Calculated properties

formula; space group; system; method; remark; result
deprotonation of [CeCl(H₂O)₇]²⁺ in water to give [CeCl(OH)(H₂O)₆]⁺ and H⁺; -; -; r2SCAN-D4/SMD//B3LYP-D4 with 12 explicit outer waters; "the same calculation in ωB97M-V/SMD missed its lab check; the method's mean absolute error on like measurements is 2.6 log units; Ce's f orbital was held fixed, which can move it by several kJ/mol"; pKa at 25 °C 6.9
amorphous 1:3:2 indium-gallium-zinc oxide; -; "O atom (bonded to 2 Ga and 1 Zn; 3.15 Å from the defect) at an O vacancy (charge +2; the missing O was bonded to 2 In and 1 Zn; nearest metals In at 2.2 Å, In at 2.5 Å, Zn at 2.7 Å, Ga at 3.4 Å and Ga at 3.5 Å)"; HSE06 on r2SCAN geometries; "such values missed their lab check; a learned potential made the glass; includes a lasting rearrangement of the glass"; quadrupole coupling C_Q of ¹⁷O -5.10 MHz
monoclinic HfO2; P21/c; interstitial Ru, net spin 2 μB at charge +2 and 1 μB at charge +1; r2SCAN; "the spin is unsure; the host also self-traps holes; such barriers missed their lab check, and real ones can be far lower"; "classical capture barrier from the configuration-coordinate curves (hole capture at charge +1) 0.43 eV; Marcus capture barrier (hole capture at charge +1) 0.42 eV"
Ru(101̄5): cyclo[C(CHCH₂)CCHCHCH]* → cyclo[C(CHCH₂)CCCHCH]* + H*; -; -; rev-vdW-DF2; this method missed its lab check; activation barrier from the adsorbed reactant 0.75 eV